DFT results

| Formula | Space group | System | Functional | Result |
|---|---|---|---|---|
| Ge1 Hf2 Sb3 | P-4m2, No. 115 | - | mBEEF | density of states within about 0.2 eV of the Fermi energy 0.336 states/eV per atom |
| Ag1 Ni7 | P4/mmm, No. 123 | in the AgCu₇ lattice | DFT (PBEsol) | density of states within about 0.2 eV of the Fermi energy 1.632 states/eV per atom; DOS spin polarization near E_F -76.48 %; maximum spin magnetic moment on a single atom 0.674 μB |
| Ba2 F6 Pb1 | Immm, No. 71 | +1.6% (010) biaxial strain | hybrid DFT (HSE06) | lowest q = 0 optical phonon frequency ν_opt (minus sign if imaginary) -53.60 1/cm |
| Ag1 As1 S4 Sn1 | Imma, No. 74 | - | DFT (PBEsol) | Hill-averaged shear modulus G_H 21.05 GPa; E_Hill 57.54 GPa; Voigt-Reuss-Hill Poisson ratio ν_VRH 0.367; polycrystalline longitudinal sound velocity 4.601 km/s; shear sound speed (polycrystalline) 2.109 km/s |
| B2 Ca1 S6 Si1 | P1, No. 1 | - | DFT (r2SCAN) | lowest q = 0 optical phonon frequency ν_opt (minus sign if imaginary) 69.57 1/cm; average high-frequency dielectric constant 5.518; polarization-averaged long-wavelength refractive index 2.349 |
| Ir1 Sc4 Zn3 | P4/mmm, No. 123 | - | PET-OMat-S (machine-learned potential) | atomic volume 18.2 A^3/atom |
| N3 Ti2 Y1 | I4/mmm, No. 139 | in the YZr₂N₃ lattice | hybrid DFT (HSE06) | lowest q = 0 optical phonon frequency ν_opt (minus sign if imaginary) -76.09 1/cm |
| Se1 Te2 Ti3 | R32, No. 155 | - | hybrid DFT (HSE06) | lowest q = 0 optical phonon frequency ν_opt (minus sign if imaginary) 122.8 1/cm |